We ran r2SCAN on Hf2RhAu6 (No. 12) and found that its average Bader volume per Hf atom is 12.6 Å³, its average Bader volume per Rh atom is 17.0 Å³ and its average Bader volume per Au atom is 19.3 Å³.

We ran r2SCAN on Ti5Pd4In (No. 47) and found that its heat of formation is -0.47 eV per atom.

We ran r2SCAN+rVV10 on In5Se6 (C2/m) and found that its single-crystal elastic constant C44 is 29.9 GPa, its single-crystal elastic constant C55 is 28.1 GPa, its single-crystal elastic constant C66 is 27.7 GPa, its single-crystal elastic constant C15 is -5.4 GPa, its single-crystal elastic constant C25 is 5.4 GPa and its single-crystal elastic constant C35 is 1.6 GPa.

When SrIrTeO6 (No. 163) is calculated with r2SCAN, the dE_g/dP is -2.9 meV/GPa, the calculated volume deformation potential of the band gap aV is 0.27 eV, the calculated V(∂Eg^dir/∂V) is 0.03 eV, the d ln M/d ln V is 0.10 and the K is 93.9 GPa.

We ran HSE06 on ordered BeTe0.5S0.5 (No. 122) and found that its calculated energy gap is 2.99 eV.

When Eu(SO4)(OH) (P21/c) is calculated with r2SCAN, the effective valence band density of states (300 K) is 9e+20 cm^-3, the splitting between the top valence band and the next same-spin band is 0.00 eV and the depth of the opposite-spin valence-band top below the VBM is 0.14 eV.

When CaAgCuF6 (No. 163) is calculated with r2SCAN, the closest Cu–F contact distance is 1.92 angstrom, the closest Ca–F contact distance is 2.27 angstrom and the closest Ag–F contact distance is 2.36 angstrom.

When Ac(HSO4)3 (No. 173) is calculated with r2SCAN, the electric field gradient (EFG) Vzz at sulfur nuclei is 4.65 ×10²¹ V/m², the electric field gradient asymmetry η at the sulfur nucleus is 0.16, the absolute value of eQV_zz/h at the sulfur nucleus is 7.80 MHz and the highest pure quadrupole resonance frequency of sulfur is 3.91 MHz.

We ran r2SCAN+rVV10 on RbMgIn2Cl5 (Immm) and found that its volume is 29.1 Å³ per atom.

When Y2Cu2Al (No. 71) is calculated with r2SCAN, the first-neighbor distance r(Cu–Cu) is 2.56 angstrom, the closest Cu–Al contact distance is 2.57 angstrom and the closest Y–Cu contact distance is 2.98 angstrom.

We ran r2SCAN+rVV10 on Cs2PbThS4 (No. 10) and found that its dE_g/dP is -103 meV/GPa, its calculated volume deformation potential of the band gap aV is 4.25 eV, its calculated V(∂Eg^dir/∂V) is 3.12 eV and its K is 41.1 GPa.

When Rb2MgBr4 (P21/m) is calculated with r2SCAN+rVV10 shifted to the HSE06 gap, the long-wavelength refractive index is 1.66, the clamped-ion dielectric permittivity ε(∞) is 2.75, the optical constant n at 589 nm is 1.68, the optical anisotropy Δn in the long-wavelength limit is 0.012, the birefringence at 589 nm is 0.012 and the reciprocal dispersive power is 38.